With r²SCAN+U, we obtain for Cr1 F6 K1 Zn1 in No. 166 a maximum local moment m_max of 2.38 μ_B, a volume magnetization μ_0M of 0.00 T and a FM stabilisation energy against the most favourable competing order of -18.7 meV per magnetic atom. Calculations on Li2AuIn in F-43m with DFT-PBE yield a net magnetization of 0.0 μB per atom.